We ran r2SCAN on tetragonal Al₃Au₄MgBa₂ in #115 and found that its density of states at the Fermi level with spin-orbit coupling is 0.67 per eV per atom.

When hexagonal InAuDy in #189 is calculated with r2SCAN, the density of states at the Fermi level with spin-orbit coupling is 0.32 per eV per atom.

When MnNi4Pt in F-43m is calculated with r2SCAN, the density of states at the Fermi level with spin-orbit coupling is 0.94 per eV per atom and the cohesion energy calculated with SO coupling is 4.57 eV atom⁻¹.

When Sc3Pd2Pt in P4/mmm is calculated with r2SCAN, the density of states at the Fermi level with spin-orbit coupling is 0.58 per eV per atom.

We ran r2SCAN on Y2Pt4Ge3Sb in P-4m2 and found that its density of states at the Fermi level with spin-orbit coupling is 0.55 per eV per atom.

We ran r2SCAN+rVV10 on hexagonal PdLa₂Sb₂ in #186 and found that its density of states at the Fermi level with spin-orbit coupling is 0.12 per eV per atom.

We ran r2SCAN on orthorhombic ZnPt₂CaSr in #44 and found that its density of states at the Fermi level with spin-orbit coupling is 0.41 per eV per atom.

We ran r2SCAN on orthorhombic CuBiS in #62 and found that its density of states at the Fermi level with spin-orbit coupling is 0.08 per eV per atom.